Simulation summary

With RPBE at r2SCAN's lattice, we obtain for a C_O center in ferroelectric orthorhombic hafnium oxide (C1-symmetric defect at the 4-fold O site, q = +3) an average distance between the defect C atom and 2 neighboring O atoms of 1.406 Å.